First-principles data

Within r2SCAN, Ho$_{3}$Cu$_{4}$Sn$_{4}$ [Immm] is found to have a resistivity × MFP, worst axis of 50.3 ×10⁻¹⁶ Ω m².
MnVO4 [Pc] was studied in HSE06, where its maximum absolute local magnetic moment on Mn (atomic-sphere integration) equals 3.31 μB and its maximum absolute local magnetic moment on V (atomic-sphere integration) equals 0.13 μB.
Within r2SCAN, LiAuF2 [R-3m] is found to have an E$_{hull}$ of 22 meV atom⁻¹, a cohesive energy per atom of 3.68 eV atom⁻¹, a mass density of 8.42 g/cm^3 and a formation enthalpy with spin-orbit coupling of -1.990 eV atom⁻¹.
Within r2SCAN, YPdAgSi$_{2}$ [I-4m2] is found to have an ω$_{p}$ of 5.40 eV, a √⟨v_F²⟩ of 8.22 ×10⁵ m/s, a ρλ of 14.2 ×10⁻¹⁶ Ω m², a plasma frequency along the direction where it is lowest of 4.86 eV, a maximum plasma energy ħω_p of 6.34 eV and a ρ × λ (best axis) of 10.4 ×10⁻¹⁶ Ω m².